[transition-state theory on rev-vdW-DF2//r²SCAN+rVV10 (no better than guessing on published processes)] bare W(110) vs. amorphous Si3N4 (4.3 nm⁻² NH2, 4.3 nm⁻² NH), initial uptake of AlCl3 with no inhibitor, precursor at 10 Pa (remark: this method missed its lab check on sticking probabilities; first steps on ideal surfaces, not a film's selectivity; one patch of a glass that a learned potential made; the slab has a lower form; this approach missed its lab check on selectivity; uptake on Si3N4 may be too high; uptake on W(110) may be too high): log10 of the uptake rate on W(110) over that on Si3N4 (150 °C) = 0.0, log10 of the uptake rate on W(110) over that on Si3N4 (250 °C) = 0.0, log10 of the uptake rate on W(110) over that on Si3N4 (350 °C) = 0.0